Computed values

monoclinic RbAg2AuS2 [C2/m] (biaxial ε∥ = -0.8%, (010) plane) was studied in DFT (r2SCAN), where its lowest optical phonon at the zone centre (negative if imaginary) equals 49.11 cm⁻¹, its mean electronic relative permittivity equals 4.970 and its long-wavelength refractive index (mean over directions) equals 2.229.
rhombohedral Li2HfCl6 [R-3] ([11-20] axis strained by -3%, remaining dimensions unchanged) was studied in HSE06+D3, where its lowest optical phonon at the zone centre (negative if imaginary) equals 88.47 cm⁻¹.
Within DFT (r2SCAN), rhombohedral CdHg6Te7 [R3m] is found to have a lowest optical phonon at the zone centre (negative if imaginary) of 13.14 cm⁻¹.
orthorhombic NbCuNi6 [Cmmm] was studied in DFT (PBEsol), where its lowest optical phonon at the zone centre (negative if imaginary) equals 93.85 cm⁻¹.
Within hybrid DFT (HSE06), MgCd4Te5 [I-4m2] (-1% biaxial strain in the (001) plane) is found to have a lowest optical phonon at the zone centre (negative if imaginary) of 30.22 cm⁻¹.
orthorhombic Cd3BeSeTe3 [Pmm2] (at the lattice parameters of Hg3BeSeTe3) was studied in hybrid DFT (HSE06), where its lowest optical phonon at the zone centre (negative if imaginary) equals 40.00 cm⁻¹.
Within DFT (PBEsol), hexagonal TaRuCo [P63/mmc] (under an applied pressure of 3 GPa) is found to have a lowest optical phonon at the zone centre (negative if imaginary) of 91.21 cm⁻¹.
Within PET-OMat-S (machine-learned potential), rhombohedral In2CoNiSb2 [R3m] (biaxial ε∥ = +1%, (10-10) plane) is found to have a lowest optical phonon at the zone centre (negative if imaginary) of 73.52 cm⁻¹.